Compound; Symmetry; Functional; Remark; Electron effective mass m* [mₑ]
GeSiN2O; Cm; LDA; -; 0.47
Pb2Ge2SSeTe2; Pmm2; PBE; doubtful: the gap is so narrow that the bands may be inverted; 0.16
NaLi3C2O6; C2/m; PBE; -; 0.81
Bi2O2IBr; Pmn21; PBEsol; -; 0.57